Calculated properties

At the r²SCAN+rVV10 level, Cd(H2PO3)2·H2O (P-1, no. 2) shows a closest H–O contact distance of 0.97 Å, a closest H–P contact distance of 1.39 Å, a closest P–O contact distance of 1.51 Å and a closest Cd–O contact distance of 2.25 Å.

At the r2SCAN meta-GGA level, AuGaZr (P-6m2, no. 187) shows a closest Au–Ga contact distance of 2.56 Å, a closest Zr–Au contact distance of 2.89 Å and a closest Zr–Ga contact distance of 2.89 Å.

At the r2SCAN meta-GGA level, Ge2N2Sr3 (P2_1/m, no. 11) shows a closest Ge–N contact distance of 1.87 Å, a minimum Ge–Ge interatomic distance of 2.45 Å and a closest Sr–N contact distance of 2.51 Å.

At the r²SCAN+U level, BiCaFeLaO6 (Pc, no. 7) shows a closest Fe–O contact distance of 2.01 Å, a closest Bi–O contact distance of 2.20 Å, a closest Ca–O contact distance of 2.36 Å and a closest La–O contact distance of 2.39 Å.

According to r²SCAN+rVV10, CaNi (R-3m, no. 166) has a minimum Ni–Ni interatomic distance of 2.26 Å and a closest Ca–Ni contact distance of 2.94 Å.

According to r2SCAN meta-GGA, Hf7O16Zr (I-4m2, no. 119) has a closest Hf–O contact distance of 2.05 Å and a closest Zr–O contact distance of 2.07 Å.

According to r2SCAN meta-GGA, AgAuCe (P-6m2, no. 187) has a closest Ag–Au contact distance of 2.75 Å and a closest Ce–Ag contact distance of 3.29 Å.

At the r²SCAN+rVV10 level, UOBr2 (Cm) shows a closest U–O contact distance of 2.23 Å and a closest U–Br contact distance of 3.03 Å.

According to r²SCAN+rVV10, NbSe5 (Cmcm, no. 63) has a minimum Se–Se interatomic distance of 2.32 Å and a closest Nb–Se contact distance of 2.62 Å.

At the r²SCAN+rVV10 level, 1T-S2Zr (P-3m1, no. 164) shows a closest Zr–S contact distance of 2.57 Å.

At the r2SCAN meta-GGA level, PY6Zn23 (Fm-3m, no. 225) shows a minimum Zn–Zn interatomic distance of 2.59 Å and a closest Y–P contact distance of 2.70 Å.

At the r2SCAN meta-GGA level, BaO4Ru (P2_1/c, no. 14) shows a closest Ru–O contact distance of 1.76 Å and a closest Ba–O contact distance of 2.72 Å.

According to r2SCAN meta-GGA, CrMg15 (P-6m2, no. 187) has a closest Mg–Cr contact distance of 3.09 Å and a minimum Mg–Mg interatomic distance of 3.11 Å.

According to r2SCAN meta-GGA, Hf6N5 (C2/m, no. 12) has a closest Hf–N contact distance of 2.22 Å.

According to r2SCAN meta-GGA, Ba2Cu3S6V (C2/c, no. 15) has a closest V–S contact distance of 2.16 Å, a closest Cu–S contact distance of 2.24 Å and a closest Ba–S contact distance of 3.15 Å.

According to r2SCAN meta-GGA, Ta4AlC3 (P63/mmc) has a closest Ta–C contact distance of 2.15 Å and a closest Ta–Al contact distance of 2.86 Å.

According to r²SCAN+rVV10, chalcopyrite As2CdGe has a closest Ge–As contact distance of 2.44 Å and a closest Cd–As contact distance of 2.63 Å.

At the r²SCAN+U level, AlO3Ti (P1, no. 1) shows a closest Al–O contact distance of 1.85 Å and a closest Ti–O contact distance of 1.94 Å.

According to r2SCAN meta-GGA, thortveitite-type O7Si2Y2 has a closest Si–O contact distance of 1.62 Å and a closest Y–O contact distance of 2.25 Å.

At the r2SCAN meta-GGA level, CuIr2O6 (P42/mnm) shows a closest Ir–O contact distance of 1.92 Å and a closest Cu–O contact distance of 1.96 Å.

At the r²SCAN+rVV10 level, Sr6GaN (C2/m) shows a closest Sr–N contact distance of 2.61 Å and a closest Sr–Ga contact distance of 3.27 Å.

According to r²SCAN+U, BaSrBiFeO6 (F-43m) has a closest Fe–O contact distance of 2.00 Å, a closest Bi–O contact distance of 2.09 Å, a closest Ba–O contact distance of 2.90 Å and a closest Sr–O contact distance of 2.90 Å.

According to r2SCAN meta-GGA, BaO4Sr (C2/m, no. 12) has a minimum O–O interatomic distance of 1.48 Å, a closest Sr–O contact distance of 2.54 Å and a closest Ba–O contact distance of 2.65 Å.

At the r²SCAN+rVV10 level, 2H-S2Sn shows a closest Sn–S contact distance of 2.57 Å.

According to r²SCAN+rVV10, Ca2GeI6 (P-31m, no. 162) has a closest Ge–I contact distance of 3.02 Å and a closest Ca–I contact distance of 3.12 Å.

According to r²SCAN+rVV10, Pt2Te3 (R-3m, no. 166) has a closest Pt–Te contact distance of 2.61 Å.

According to r²SCAN+rVV10, AmBr2F (Cm) has a closest Am–F contact distance of 2.35 Å and a closest Br–F contact distance of 3.05 Å.

According to r²SCAN+rVV10, Sr6PdN (C2/m) has a closest Sr–N contact distance of 2.63 Å and a closest Sr–Pd contact distance of 2.98 Å.

According to r2SCAN meta-GGA, Co2MnGe (Fm-3m) has a closest Co–Ge contact distance of 2.46 Å and a closest Co–Mn contact distance of 2.46 Å.

According to r2SCAN meta-GGA, Se4TeZn5 (R3m, no. 160) has a closest Zn–Se contact distance of 2.44 Å and a closest Zn–Te contact distance of 2.57 Å.

According to r²SCAN+rVV10, CScY (P2_1/m, no. 11) has a closest Sc–C contact distance of 2.29 Å and a closest Y–C contact distance of 2.46 Å.

At the r²SCAN+rVV10 level, BiS2Sc (C2/c, no. 15) shows a closest Sc–S contact distance of 2.55 Å and a closest Bi–S contact distance of 2.77 Å.